Computed values

| compound | space group | functional | remark | incompressibility [GPa] |
|---|---|---|---|---|
| MgCdZn3Te5 | R3m | PBEsol | - | 44 |
| hexagonal Nb2Ta3CN4 | P-6m2 | PET-OMat-S (machine-learned potential) | - | 322 |
| HfGaAs | P4/nmm | PET-OMat-S (machine-learned potential) | - | 94 |
| SrMg5As4 | P-3m1 | PET-OMAD-S (machine-learned potential) | - | 51 |
| rhombohedral AlLaCO | R-3m | SevenNet-l3i5+D3(BJ) (machine-learned potential) | - | 130 |
| triclinic AuSrF5 | P-1 | PBEsol | - | 21 |
| tetragonal ordered In0.2Al0.8P | I-4 | PBEsol | - | 83 |
| CaY3Pt4Mg2 | C2 | PBEsol | - | 98 |
| AuCu4Ag | F-43m | PET-OMat-S (machine-learned potential) | - | 124 |
| rhombohedral Al4BAs3Sb2 | R3m | PET-OMat-S (machine-learned potential) | - | 60 |
| rhombohedral Cu3VY2 | R-3m | PBEsol | - | 88 |
| orthorhombic Hg3SSeTe | Imm2 | Stillinger-Weber (force field) | - | 51 |
| tetragonal PtV8 | I4/mmm | PBEsol | - | 216 |
| tetragonal CuAg3Cl4 | I-42m | GFN1-xTB (tight binding) | - | 46 |
| monoclinic SnAg2MgSe3Te | Cm | PBEsol | - | 48 |
| rhombohedral ordered Pt3Te1.5Se0.5 | R3 | PBEsol | - | 124 |
| Hf3ZrV4Sn4 | Amm2 | SevenNet-0 (machine-learned potential) | doubtful: it relaxed to a cell whose proportions differ from the given one's by over 8% | 88 |
| tetragonal MgBa3N2O | P4/mmm | PBEsol | - | 60 |
| orthorhombic AgTi5 | Cmmm | PBEsol | - | 122 |
| trigonal Zn2Au2LuMg | P-3m1 | PET-OMat-S (machine-learned potential) | - | 82 |
| tetragonal InSc2YN | P4/mmm | PBEsol | - | 106 |
| hexagonal AlTi6Si | P-6m2 | PBEsol | - | 132 |
| tetragonal Ni2CuMo | I-4m2 | MACE-MPA-0 (machine-learned potential) | - | 216 |
| monoclinic Nb2BaO6 | C2/m | MACE-MPA-0 (machine-learned potential) | - | 76 |
| monoclinic NiAg2Co3 | C2/m | PBEsol | - | 177 |
| AuNi5Sn2 | I4/mmm | SevenNet-l3i5 (machine-learned potential) | - | 141 |
| YAuSSe | Cmm2 | MACE-MPA-0 (machine-learned potential) | - | 60 |
| trigonal Ti2N | P-31m | PET-OMat-S (machine-learned potential) | - | 189 |
| hexagonal Ag5Si | P-62m | SevenNet-l3i5 (machine-learned potential) | - | 92 |
| tetragonal AgCa2Sr | P4mm | PET-OMat-S (machine-learned potential) | - | 19 |
| tetragonal W2SrSi2C | P4/mmm | HSE06 | - | 166 |
| orthorhombic Pd3Eu2 | Immm | PBEsol | - | 86 |